DFT results

crystal & space group & functional & remark & formation energy [eV per atom] \\
\hline
Mg2STe & R3m & DFT (r2SCAN) & - & -1.29 \\
Ni$_3$Cu$_2$ & #166 & DFT (LDA) & doubtful: it includes the strain energy of another functional's geometry & 0.02 \\
SbGaO$_3$ & #221 & RPA@r2SCAN & - & -1.29 \\
InGa3As2P2 & Pmm2 & PET-OMat-S (machine-learned potential) & - & -0.32 \\
FeCo$_2$Ir$_2$ZnGa$_2$ & #99 & DFT (r2SCAN) & - & -0.29 \\
BaLaMnO$_4$ & #107 & DFT (r2SCAN) & - & -3.01 \\
RbAlSbH & P63mc & DFT-PBEsol & - & -0.33 \\
Cs3AuGe4 & Pmmn & DFT-PBEsol & - & -0.30 \\